Simulation summary

[GGA-PBEsol] V₂Nb₅ (space group R3̄m): electronic DOS in a window of about ±0.2 eV centered on the Fermi energy = 1.481 states/eV per atom
[GGA-PBEsol] In₂GaAlAs₃P (space group Cm), ε_biax = +2% in the (001) plane, all other strains zero (remark: without LO-TO splitting): maximum zone-center phonon frequency (no LO-TO splitting) = 331 1/cm
[HSE] Ti₂Os (space group P3̄m1): theoretical E_g = 0.00 eV
[MACE-MPA-0 (machine-learned potential)] B3PAsSb (space group P3m1), -0.8% uniaxial strain along [0001]: average volume per atom = 14.6 Å³ per atom
[PBEsol+D3] GaPS₂Se₂ (space group P1), lattice parameters set to AlPS₂Se₂ values: theoretical E_g = 1.97 eV
[GGA-PBEsol] Si₂S₃O (space group C2) (remark: without LO-TO splitting): maximum zone-center phonon frequency (no LO-TO splitting) = 929 1/cm
[HSE] TiTaWAl (space group Imm2): average volume per atom = 16.3 Å³ per atom
[rigid-ion Morse (force field)] CaO, +1.5% shear, axes [110] and [001]: E_strain = 0.436 meV per atom, shear stress = 0.684 GPa
[MS-PBEl] MoPdNi₄ (space group F4̄3m): heat of formation = -0.05 eV atom⁻¹
[DFT-LDA] HfSeTe (space group P3m1): electronic DOS in a window of about ±0.2 eV centered on the Fermi energy = 0.266 states/eV per atom
[r²SCAN+D3(BJ)] PrHI2 (space group P63/mmc): maximum spin magnetic moment on a single atom = 1.917 μB
[GGA-PBEsol] SrMgInAl₂ (space group Imm2) (remark: without LO-TO splitting): maximum zone-center phonon frequency (no LO-TO splitting) = 306 1/cm
[PET-OMat-S (machine-learned potential)] PtNi₅ (space group P6̄m2), biaxially strained by +0.75% in the (0001) plane (remark: without LO-TO splitting): maximum zone-center phonon frequency (no LO-TO splitting) = 281 1/cm
[PET-OMat-S (machine-learned potential)] MoPt₄ (space group I4/m): G_Hill = 100.2 GPa, aggregate Young's modulus Y (VRH) = 266.2 GPa, c11 = 366.6 GPa, c12 = 188.4 GPa, c13 = 214.1 GPa, c33 = 354.6 GPa
[optB86b-vdW] Rh₃Co (space group Pm3̄m): electronic DOS in a window of about ±0.2 eV centered on the Fermi energy = 1.567 states/eV per atom, average Fermi velocity = 3.407 10⁵ m/s, spin polarisation near the Fermi level = 2.57 %, maximum spin magnetic moment on a single atom = 1.777 μB
[r²SCAN] Sr₂LaNbO₆ (space group R3̄), lattice parameters set to Ba₂LaNbO₆ values: theoretical E_g = 3.70 eV
[r²SCAN] ZnYGaSn (space group Pmmm): ρ_calc = 6.825 g/cm³, mean distance to the closest neighbouring atom = 3.049 Å, lattice parameter a = 4.298 Å, lattice parameter b = 4.325 Å, unit cell dimension c = 4.486 Å, average Zn-site bond length (12 nearest neighbors) = 3.090 Å
[MACE-MPA-0 (machine-learned potential)] ZnVF₆ (space group P312): c44 = 25.64 GPa, ν_VRH = 0.298, speed of sound (longitudinal, polycrystalline) = 4.688 km/s, polycrystalline shear wave velocity = 2.513 km/s, Debye temperature Θ_D from the average sound velocity = 357.3 K
[r²SCAN] FrPtF6 (space group R-3m), +1% biaxial strain in the (0001) plane (remark: doubtful: two programs disagree under PBEsol): average volume per atom = 19.2 Å³ per atom
[GGA-PBEsol] BeHg₂S₃ (space group Imm2) (remark: without LO-TO splitting): maximum zone-center phonon frequency (no LO-TO splitting) = 543 1/cm
[r²SCAN+D3(BJ)] SrRuTeO6 (space group P312), at 10 GPa: average volume per atom = 12.8 Å³ per atom
[HISS] LaScS₂ (space group R3̄m), lattice parameters set to LaYS₂ values: theoretical E_g = 0.00 eV
[r²SCAN] Pd₄PtAg₄ (space group I4/mmm), -2% uniaxial strain parallel to [001]: average volume per atom = 15.8 Å³ per atom
[HSE] Nb₃Co₂In₃ (space group P6̄2m) (remark: without LO-TO splitting): maximum zone-center phonon frequency (no LO-TO splitting) = 248 1/cm